First-principles data

ordered HfS1.5Se0.5, free-standing 2D crystal
functional: r2SCAN
average distance from each atom to its closest neighbor: 2.559 Å
separation of the outermost nuclei along the surface normal: 3.021 Å
a-axis lattice constant: 3.670 Å
lattice parameter b: 6.354 Å
average distance from the Hf site to its 6 nearest neighbors: 2.573 Å

W2HfS3Se3, free-standing 2D crystal
functional: PBE
average distance from each atom to its closest neighbor: 2.498 Å
separation of the outermost nuclei along the surface normal: 3.451 Å
a-axis lattice constant: 3.356 Å
lattice parameter b: 17.51 Å
average distance from the Hf site to its 6 nearest neighbors: 2.559 Å

trigonal TaVC (P-3m1, #164), on the lattice of TaNbC
functional: r2SCAN
average distance from each atom to its closest neighbor: 2.167 Å
average distance from the V site to its 3 nearest neighbors: 2.114 Å

TaN (I41md), +2% biaxial strain in the (001) plane, other dimensions held
functional: r2SCAN
average distance from each atom to its closest neighbor: 2.256 Å
shortest N nearest-neighbour distance: 2.256 Å
maximum first-shell bond length around nitrogen: 2.277 Å

monoclinic Zn2As3I (C2/c, #15), on the lattice of Hg2As3I
functional: PBE
average distance from each atom to its closest neighbor: 2.618 Å
average distance from the Zn site to its 2 nearest neighbors: 2.680 Å

trigonal CrTiMoN3 (P3m1, #156), on the lattice of CrTiZrN3
functional: PBE
average distance from each atom to its closest neighbor: 2.133 Å
average distance from the Mo site to its 6 nearest neighbors: 2.214 Å

HgBa2CuO4 (P4/mmm), +1.5% uniaxial strain along [100], other dimensions held
functional: PBEsol
average distance from each atom to its closest neighbor: 2.143 Å
shortest Ba nearest-neighbour distance: 2.698 Å
maximum first-shell bond length around barium: 2.905 Å

Hg2SeTe (R3m), +2% uniaxial strain along [0001], other dimensions held
functional: PBE
average distance from each atom to its closest neighbor: 2.774 Å
shortest Se nearest-neighbour distance: 2.729 Å
maximum first-shell bond length around selenium: 2.783 Å

orthorhombic Re3Co5 (Pmm2, #25), on the lattice of Re3Ru5
functional: PBEsol
average distance from each atom to its closest neighbor: 2.634 Å
average distance from the Co site to its 12 nearest neighbors: 2.677 Å

spinel CoRh2O4, +2% biaxial strain in the (001) plane, other dimensions held
functional: r2SCAN
average distance from each atom to its closest neighbor: 2.029 Å
shortest O nearest-neighbour distance: 2.014 Å
maximum first-shell bond length around oxygen: 2.075 Å

MoTe2, sheet, +1.5% uniaxial strain in its plane, at right angles to a shortest lattice vector
functional: LDA
average distance from each atom to its closest neighbor: 2.689 Å
separation of the outermost nuclei along the surface normal: 3.573 Å
shortest Mo nearest-neighbour distance: 2.689 Å
maximum first-shell bond length around molybdenum: 2.699 Å
in-plane strain perpendicular to the loading direction: -0.303 %

orthorhombic Ta3CN2 (Imm2, #44), +2.25% shear strain between [001] and [100]
functional: PBEsol
average distance from each atom to its closest neighbor: 2.082 Å
shortest Ta nearest-neighbour distance: 2.036 Å
maximum first-shell bond length around tantalum: 2.201 Å

rhombohedral Ag5NBr2 (R-3m, #166), on the lattice of Ag5NI2
functional: PBEsol
average distance from each atom to its closest neighbor: 2.553 Å
average distance from the Br site to its 7 nearest neighbors: 3.043 Å

monoclinic CSi2N4 (P21/m, #11), +2% uniaxial strain along [010], other dimensions held
functional: PBEsol
average distance from each atom to its closest neighbor: 1.585 Å
shortest Si nearest-neighbour distance: 1.717 Å
maximum first-shell bond length around silicon: 1.760 Å

Ti3V2CN4 (R3m), +3.6% shear strain between [0001] and [1-100]
functional: PBEsol
average distance from each atom to its closest neighbor: 2.037 Å
shortest Ti nearest-neighbour distance: 2.036 Å
maximum first-shell bond length around titanium: 2.137 Å

Lu2CoRu5B4 (Cmmm), +2% biaxial strain in the (010) plane, other dimensions held
functional: PBEsol
average distance from each atom to its closest neighbor: 2.305 Å
shortest Co nearest-neighbour distance: 2.133 Å
maximum first-shell bond length around cobalt: 2.133 Å

rhombohedral TlAlSSe (R3m, #160), +2.25% biaxial strain in the (0001) plane, other dimensions held
functional: PBEsol
average distance from each atom to its closest neighbor: 2.704 Å
shortest Se nearest-neighbour distance: 2.587 Å
maximum first-shell bond length around selenium: 2.587 Å

hexagonal ordered Sn0.5Ge0.5 (P-6m2, #187), +3% biaxial strain in the (11-20) plane, other dimensions held
functional: PBEsol
average distance from each atom to its closest neighbor: 2.608 Å
shortest Sn nearest-neighbour distance: 2.686 Å
maximum first-shell bond length around tin: 2.917 Å

InAlP2 (P3m1), +3% uniaxial strain along [1-100], other dimensions held
functional: PBEsol
average distance from each atom to its closest neighbor: 2.443 Å
shortest In nearest-neighbour distance: 2.517 Å
maximum first-shell bond length around indium: 2.563 Å

monoclinic ordered GeSe0.5Te0.5 (Cm, #8), +2% biaxial strain in the (010) plane, other dimensions held
functional: r2SCAN
average distance from each atom to its closest neighbor: 2.680 Å
shortest Se nearest-neighbour distance: 2.630 Å
maximum first-shell bond length around selenium: 3.353 Å

orthorhombic Ti2TaWAl8 (Imm2, #44), +1.5% uniaxial strain along [100], other dimensions held
functional: PBEsol
average distance from each atom to its closest neighbor: 2.688 Å
shortest Ta nearest-neighbour distance: 2.712 Å
maximum first-shell bond length around tantalum: 3.108 Å

trigonal Au4Ag5Sn3 (P3m1, #156), on the lattice of Ni4Ag5Sn3
functional: PBEsol
average distance from each atom to its closest neighbor: 2.703 Å
Au-site bond distance averaged over the first neighbor shell: 2.859 Å

monoclinic Sc5In2GaN8 (Cm, #8), +1.5% uniaxial strain along [100], other dimensions held
functional: PBEsol
average distance from each atom to its closest neighbor: 2.223 Å
shortest N nearest-neighbour distance: 2.167 Å
maximum first-shell bond length around nitrogen: 2.358 Å

tetragonal PbSiGe2 (P-4m2, #115), on the lattice of SnSiGe2
functional: PBE
average distance from each atom to its closest neighbor: 2.501 Å
average distance from the Pb site to its 4 nearest neighbors: 2.676 Å

orthorhombic LaTaO4, +3% biaxial strain in the (001) plane, other dimensions held
functional: PBE
average distance from each atom to its closest neighbor: 2.060 Å
shortest O nearest-neighbour distance: 1.920 Å
maximum first-shell bond length around oxygen: 2.093 Å

orthorhombic ScInTe2H2 (Pmm2, #25)
functional: PBEsol
remark: doubtful
average distance from each atom to its closest neighbor: 2.282 Å
average distance from the In site to its 2 nearest neighbors: 1.916 Å

cubic spinel CuRh2O4, +1% biaxial strain in the (001) plane, other dimensions held
functional: PBEsol
average distance from each atom to its closest neighbor: 2.034 Å
shortest Cu nearest-neighbour distance: 2.030 Å
maximum first-shell bond length around copper: 2.030 Å

TaSnPt2S8 (P2/m), on the lattice of TaSnPt2Se8
functional: r2SCAN+D3(BJ)
average distance from each atom to its closest neighbor: 2.459 Å
average distance from the S site to its 3 nearest neighbors: 2.506 Å

monoclinic ordered Ge1.5Si1.5N4 (Cc, #9), +2.4% biaxial strain in the (001) plane, other dimensions held
functional: PBE
average distance from each atom to its closest neighbor: 1.796 Å
shortest N nearest-neighbour distance: 1.763 Å
maximum first-shell bond length around nitrogen: 1.912 Å

Hf3Zr4N7 (Immm), on the lattice of Hf3Ti4N7
functional: PBE
average distance from each atom to its closest neighbor: 2.177 Å
average distance from the Zr site to its 6 nearest neighbors: 2.211 Å

hexagonal GeSb4Te7 (P-3m1, #164), +2.4% biaxial strain in the (0001) plane, other dimensions held
functional: r2SCAN+rVV10
average distance from each atom to its closest neighbor: 3.042 Å
shortest Sb nearest-neighbour distance: 3.027 Å
maximum first-shell bond length around antimony: 3.211 Å

orthorhombic LiCuB2C2 (Imm2, #44), +1.6% uniaxial strain along [001], other dimensions held
functional: PBEsol
average distance from each atom to its closest neighbor: 1.758 Å
shortest B nearest-neighbour distance: 1.591 Å
maximum first-shell bond length around boron: 1.622 Å